Crystal & Symmetry & System & Functional & Remark & Result \\
\hline
atomic I adsorbate/Cu(111) system & - & - & RPBE//rev-vdW-DF2 & the same calculation in rev-vdW-DF2 missed its lab check on binding energies & harmonic Gibbs free energy of adsorption at 10 Pa and 200 °C -1.25 eV; harmonic Gibbs free energy of adsorption at 10 Pa and 300 °C -1.05 eV; harmonic Gibbs free energy of adsorption at 10 Pa and 400 °C -0.84 eV \\
wurtzite ZnSe, 180° domain wall, (11$\bar{2}$0) wall plane & - & a-plane (armchair) inversion domain boundary, +3% basal-plane biaxial strain & r²SCAN+rVV10 & not checked against measurements; small changes of the gap are unreliable & calculated band gap E$_{g}$ (of a single domain, on the supercell's k-mesh) 1.72 eV; calculated band gap E$_{g}$ (with the walls, on the supercell's k-mesh) 1.71 eV; valence-band offset relative to a single domain 0.03 eV; CBO relative to a single domain 0.02 eV \\
the reaction H2O* + Br* → HBr* + OH* on Mo(111) & - & - & harmonic transition-state theory on r²SCAN+rVV10//rev-vdW-DF2 & the same calculation in rev-vdW-DF2 missed its lab check on barriers; the saddle is mainly another motion than the bond's breaking & common logarithm of the rate constant of the forward reaction in s⁻¹ per site, at 200 °C and unit coverages -4.6; common logarithm of the rate constant of the forward reaction in s⁻¹ per site, at 300 °C and unit coverages -1.7; common logarithm of the rate constant of the forward reaction in s⁻¹ per site, at 400 °C and unit coverages 0.4; log10 of the reverse rate coefficient in s⁻¹ per surface site at 300 °C, for unit coverages of the reacting species 11.7 \\
the gas-phase dissociative ionization e⁻ + COBr2 → CBr2⁺ + O + 2 e⁻ & - & - & r²SCAN-D4//ωB97X-D3(BJ) & not checked against measurements & thermochemical threshold at 0 K 15.97 eV \\
neutral In atom interacting with a neutral Pt atom in vacuum & - & lowest-energy spin-unrestricted solution found & scalar-relativistic LDA & unlike r2SCAN's & net number of unpaired electrons at 0.5 Å 3 \\
aluminum(III) oxide (Al$_{2}$O$_{3}$) & - & PKA on the Al sublattice, corundum lattice, primary knock-on atom with 6 bonds to O, 190-atom simulation cell at 0 K, initial velocity along [0.05 0.95 -1 -0.04], 38° off the direction of a bond partner, impact parameter 0.8 Å for the O atom 4.3 Å ahead, one run at a recoil energy of 17.2 eV & r²SCAN molecular dynamics & - & ΔE$_{pot}$ at 36.51 fs (relative to the pristine crystal) 11.75 eV; ΔE$_{pot}$ at 56.94 fs (relative to the pristine crystal) 11.98 eV; ΔE$_{pot}$ at 83.19 fs (relative to the pristine crystal) 11.35 eV; ΔE$_{pot}$ at 120.68 fs (relative to the pristine crystal) 11.15 eV; ΔE$_{pot}$ at 180.68 fs (relative to the pristine crystal) 10.19 eV \\
the gas-phase dissociative electron attachment e⁻ + C5Me5 → C9H12 (SMILES CC1=C(C)C(C)=C(C)[C]1) + CH3⁻ & - & parent molecule: pentamethylcyclopentadienyl radical & PBE0-D3(BJ)//ωB97X-D3(BJ) & not checked against measurements & thermochemical threshold at 0 K 4.52 eV \\
a-In–Ga–Zn–O with cation ratio In:Ga:Zn = 10:1:1 & - & In atom (bonded to 6 O; 3.70 Å from the defect) at interstitial H (charge -1; as a hydroxyl; nearest metals Zn at 2.5 Å, In at 2.6 Å, In at 2.7 Å, In at 3.4 Å and In at 3.6 Å) & LAK on r²SCAN geometries & such values missed their lab check, which had only other elements; a learned potential made the glass; it may ionize in a larger cell; metals trap two of the electrons, and in HSE06 such forms are almost never as stable as charge +1; includes a lasting rearrangement of the glass & quadrupole coupling constant C_Q of ¹¹⁵In 41 MHz \\
O vacancy holding one H in amorphous Ga-Zn oxide (Ga:Zn = 1:5) & - & total charge 0, r(H–Zn)₁ = 1.63 Å, r(H–Zn)₂ = 1.71 Å, r(H···O) = 2.49 Å to the nearest O & r2SCAN & a learned potential made the glass & Bader net charge on hydrogen -0.45 e \\
cubic elemental rhodium (Rh) & Fm$\bar{3}$m & interstitial oxygen at a coherent (111) twin boundary & PBEsol on r²SCAN geometries & not checked against measurements & segregation energy at the lowest-energy site in the fault (negative = bound) 0.009 eV \\
an O vacancy near the interface of Si4O5N2 on Si(001) & - & 0.6 Å into the amorphous Si4O5N2 from interface 1, at a site bonded to 2 Si & HISS & one site in one model; a metastable level in HSE06; the same calculation in HSE06 missed its lab check & thermodynamic transition level ε(+2/+1) relative to the Si valence band maximum 0.06 eV \\
bare NiAl(110) surface & - & surface Ni atom (bonded to H, 6 Al and 4 Ni, and to B of the adsorbate; 0.1 Å below the adsorbate-free surface's top heavy atom) beside reacted B2H6 (split into B2H5 (on Al and Ni) and H (on Ni)), 1.08 nm⁻² coverage & r²SCAN+rVV10 & other products may be lower & Ni-H bond distance 1.62 Å; shortest Ni-Al bond distance 2.43 Å; longest Ni-Al bond distance 2.59 Å; shortest Ni-Ni bond distance 2.80 Å; maximum bond distance r$_{max}$(Ni–Ni) 2.89 Å; nickel–boron bond distance to the adsorbate 2.18 Å \\
α-cristobalite SiO$_{2}$(101) slab with single (Q3) silanols at a coverage of 4.9 nm⁻² & - & O atom (in Cl3H3HfO4Ta; bonded to H and Ta; donating an H bond to O) of the adsorbed product of the step Ta-O-H* + HfCl4 → Ta-O-HfCl3* + HCl (earlier: TaCl5 binds at O-H and loses Cl as HCl, then H2O replaces the grafted group's Cl with OH, releasing HCl (four times)), 0.61 nm⁻² coverage & r²SCAN ΔSCF on r²SCAN+rVV10 geometries & not checked against measurements; the product may have lower forms & O 1s core-level shift with respect to O bound to 2 H atoms in gaseous H$_{2}$O -2.40 eV; O 1s BE shift, initial-state part (reference: O bonded to 2 H in gas-phase H$_{2}$O) 0.67 eV; final-state effect on the O 1s core-electron binding energy shift from O bonded to 2 H in gaseous H$_{2}$O -3.07 eV \\
HF on mono-H-terminated Ge(100)-(2×1), both dimer atoms carrying one H each & - & non-dissociative adsorption, θ = 0.78 nm⁻² & r²SCAN+rVV10 & not checked against measurements & adsorbate binding energy E$_{b}$ (more negative = stronger binding) -0.24 eV \\
amorphous In-Zn oxide (In:Zn = 1:2) & - & Zn atom (bonded to 4 O; 3.54 Å from the defect) at an O vacancy (charge 0; the missing O was bonded to 4 In; nearest metals In at 1.7 Å, In at 1.8 Å, In at 2.5 Å, Zn at 2.9 Å and In at 2.9 Å) & r2SCAN & not checked against measurements; a learned potential made the glass; includes a lasting rearrangement of the glass; with the core hole its sign may differ & Zn 1s BE shift (initial state only) vs. mean Zn BE of the defect-free film -0.17 eV; initial-state contribution to the Zn 1s binding energy shift, referenced to the same atom with no defect present -0.04 eV \\
Gd/F co-doped o-Hf$_{0.5}$Zr$_{0.5}$O$_{2}$ (nonpolar Pbcn, Gd on 3.12% of cation sites, F on 1.56% of anion sites) & - & stress-free, Zr$_{16}$Hf$_{15}$GdO$_{63}$F SQS supercell, one configuration & r2SCAN & not checked against measurements & shortest edge length of the pseudo-cubic unit cell 4.969 Å; middle pseudocubic lattice parameter 5.235 Å; largest of the three pseudocubic cell lengths 5.727 Å \\
a-TiO$_{2}$ with a surface OH coverage of 4.1 per nm² & - & MoCl5 adsorbed on a full inhibitor layer of acetylacetone (enol) (bound by Hacac + OH* → C5H7O2* + H2O; 2.0 per nm²), surface cell area 1.46 nm² & rev-vdW-DF2//r²SCAN+rVV10 & not checked against measurements; includes a rearrangement of the surface; one patch of a glass that a learned potential made & E$_{ads}$ of the molecule (negative = bound) -0.74 eV \\
monoclinic indium gallium zinc oxide (InGaZnO$_{4}$) & P2/m & S substitutional on O, Ga and Zn ordered in rows, charge +1, spin 1/2, on the O site with 2 Ga and 2 Zn at a mean 2.03 Å, about Cs symmetry, nucleus: O with 1 Zn at 1.95 Å and 3 In at 2.17 to 2.18 Å, 2.94 Å from the atom with the most spin & r²SCAN on HSE06 geometries & this charge is never the stable one; in a test radical the isotropic part was over 25% off the all-electron value & isotropic hyperfine interaction with the oxygen-17 nucleus -18.5 MHz; anisotropic ¹⁷O hyperfine coupling constant b (A∥ = a + 2b) -13.0 MHz \\
otherwise hydrogen-terminated Si(110) surface & - & gain peak (mostly the Si-H stretch of SiH bonded to Ge) in the infrared difference spectrum (after less before, reacting groups only, field normal to the surface, 20 cm-1 line width) of the step SiH2Cl* → SiH* + HCl(g) (at two bonded surface atoms (Ge-SiH2Cl and Ge-H)), 1.3 nm² surface cell & r²SCAN+rVV10 & the product may have lower forms & harmonic wavenumber 2021 1/cm \\
neutral N atom interacting with a neutral Si atom in vacuum & - & lowest potential curve found, separated-atom asymptote set to zero & scalar-relativistic Hartree-Fock & not checked against measurements & interatomic potential at 0.9 Å 40.94 eV; interatomic potential at 1 Å 22.95 eV; interatomic potential at 1.1 Å 11.69 eV; interatomic potential at 1.2 Å 5.009 eV; interatomic potential at 1.3 Å 1.303 eV; interatomic potential at 1.4 Å -0.529 eV \\
amorphous ternary oxide containing indium and gallium in a mole ratio of 1 to 1 & - & O atom (neighbours Ga at 1.95 Å (which has 5 O), In at 2.11 Å (6 O), In at 2.16 Å (6 O)), pristine structure from quench run 4, 1 eV line broadening, absolute energy scale set by the measured peak of ZnO & r²SCAN with a full core hole & not checked against measurements; a learned potential made the glass & σ$_{peak}$ (O K-edge absorption, 1st of 3 peaks) 1.02 Mb; cross section at the 2nd of 3 maxima in the O K-edge NEXAFS 0.88 Mb; oxygen K-edge X-ray absorption cross section at peak 3 of 3 0.34 Mb \\
rhombohedral lithium metaniobate (LiNbO$_{3}$) & R3c & brittle cleavage parallel to the (01$\bar{1}$2) crystallographic plane, LiNbO$_{3}$-type, cleaved between atomic layers 0.98 Å apart to give Li- and O-terminated surfaces & PBEsol on rescaled r²SCAN geometries & not checked against measurements; may depend on the slab's thickness & Griffith work of fracture after relaxation in a 1×1 in-plane cell (both fracture surfaces together) 1.652 J/m²; unrelaxed work of separation (both surfaces combined) 2.52 J/m² \\
reaction [Ru(NH$_{3}$)$_{3}$(H$_{2}$O)$_{3}$]³⁺ + NH$_{3}$ ⇌ [Ru(NH$_{3}$)$_{4}$(H$_{2}$O)$_{2}$]³⁺ + H$_{2}$O in aqueous solution & - & - & LC-ωPBE-D3(BJ)/SMD//B3LYP-D4 with no outer waters & the same calculation in ωB97M-V/SMD missed its lab check; the method's mean absolute error on like measurements is 8.8 log units & log₁₀ K$_{bind}$ (25 °C) 10.9 \\
first transition state in the aqueous cleavage of the Si-O bond of Si(OH)2F-OSiH3 (a cluster model of SiO2) by acid hydrolysis with H3O⁺ & - & 1 further explicit water, etchant at 1 mol/L, associative path; at this point: Si-O forms and H transfer & ωB97M-V/SMD//B3LYP-D4 & - & Wiberg bond index (WBI) for the Si-O bond to the departing group 0.51; charge of the central Si in Knizia's intrinsic atomic orbital scheme 1.96 e; IAO atomic charge on the departing O atom -0.89 e; Wiberg bond order (WBO) of the forming silicon–oxygen bond 0.32 \\